Calculated properties

Compound, System, Method, Remark, Result
Nb(NMe2)5 adsorbed on α-cristobalite SiO2(101) with 4.9 single silanols per nm², "undissociated, 0.61 molecules/nm²", rev-vdW-DF2//r2SCAN+rVV10, the same calculation in r2SCAN+rVV10 missed its lab check, "adsorption energy, defined as E(adsorbate/surface) − E(surface) − E(free adsorbate) -0.80 eV"
adsorbed RuOF₃ on Ru(0001), -, r2SCAN+rVV10//rev-vdW-DF2, the same calculation in rev-vdW-DF2 missed its lab check, "energy of adsorption (negative = exothermic) -5.13 eV; ΔE_form (ref. Ru(s), HF(g), H₂O(g), H₂(g)) -0.41 eV"
"HfI₄ precursor or gas species adsorbed on hydroxylated anatase TiO₂(001), terminal OH site density 4.7/nm²", "undissociated, 0.78 molecules/nm²", ωB97M-V//r2SCAN+rVV10, not checked against measurements; the real surface's reconstruction is left out, "adsorption energy, defined as E(adsorbate/surface) − E(surface) − E(free adsorbate) -1.82 eV"
MoO₂Cl₂* on the Mo/N-terminated β-Mo₂N(001) surface, -, r2SCAN+rVV10//rev-vdW-DF2, the same calculation in rev-vdW-DF2 missed its lab check, "energy of adsorption (negative = exothermic) -6.04 eV; ΔE_form (ref. Mo(s), HCl(g), H₂O(g), H₂(g)) -6.36 eV"
ZnEt2 adsorbed on bare GaAs(110), "undissociated, 0.74 molecules/nm²", HSE06-D3//r2SCAN+rVV10, "the same calculation in r2SCAN+rVV10 missed its lab check; at best metastable, as a reacted form is lower in r2SCAN+rVV10", "adsorption energy, defined as E(adsorbate/surface) − E(surface) − E(free adsorbate) -1.14 eV"
"BCl₃ on Si(100)(2×1) with a single NH₂ and a single H on each dimer, the NH₂ groups aligned on one side of the row", "undissociated, 0.85 molecules/nm²", RPBE-D3//r2SCAN+rVV10, not checked against measurements, "adsorption energy, defined as E(adsorbate/surface) − E(surface) − E(free adsorbate) -1.30 eV"
TiCl₄ on aminated m-HfO₂(001) with 3.8 nm⁻² of bridging NH₂ and 3.8 nm⁻² of bridging OH, "undissociated, 0.95 molecules/nm²", RPA+rSE@PBEsol//r2SCAN+rVV10, "not checked against measurements; the surface is metastable, as it has a lower form", "adsorption energy, defined as E(adsorbate/surface) − E(surface) − E(free adsorbate) -2.05 eV"
"SF6 adsorbed on TiN(111), with a full layer of O in the places of the next N", "coverage 1.08 per nm², intact", r2SCAN+rVV10, "not checked against measurements; an idealized termination; at best metastable, as a reacted form is lower in r2SCAN+rVV10", "adsorption energy, defined as E(adsorbate/surface) − E(surface) − E(free adsorbate) -0.27 eV"